[DFT (r2SCAN)] diamond cubic Si (space group Fd-3m), Bi on Si's site next to Ge on Si's site: E_rel (lowest found at r = 3.85 Å, q = +1, zero at the nearest pair) = 0.04 eV, E_rel (lowest found at r = 4.52 Å, q = +1, zero at the nearest pair) = 0.02 eV, E_rel (lowest found at r = 5.45 Å, q = +1, zero at the nearest pair) = 0.03 eV
[DFT (r2SCAN)] GaN, complex formed by a Ga monovacancy and a substitutional Si impurity at the Ga site: pairing energy for Si_{Ga}[+1] + V_{Ga}[0] ⇌ (Si_{Ga}-V_{Ga})[+1] (energy cost of separating the pair) = 0.31 eV, pairing energy for Si_{Ga}[+1] + V_{Ga}[-1] ⇌ (Si_{Ga}-V_{Ga})[0] (energy cost of separating the pair) = 0.91 eV, pairing energy for Si_{Ga}[+1] + V_{Ga}[-2] ⇌ (Si_{Ga}-V_{Ga})[-1] (energy cost of separating the pair) = 1.27 eV, pairing energy for Si_{Ga}[+1] + V_{Ga}[-3] ⇌ (Si_{Ga}-V_{Ga})[-2] (energy cost of separating the pair) = 1.62 eV
[r2SCAN+rVV10 with HSE06 band edges] Mg2ZnTe3 (space group Cc, #9), substitutional N impurity at the Te site, site 4a at 0.38 0.24 0.62, in the growth that favours it most (remark: further charges may be stable): formation energy E_f of the defect with charge 0 for a Fermi level at the top of the valence band = 2.48 eV, formation energy E_f of the defect with charge -1 for a Fermi level at the top of the valence band = 2.83 eV
[hybrid DFT (HSE06)] bixbyite Sc2O3, diffusion of interstitial He, neutral: migration energy (Em) for three-dimensional transport = 1.08 eV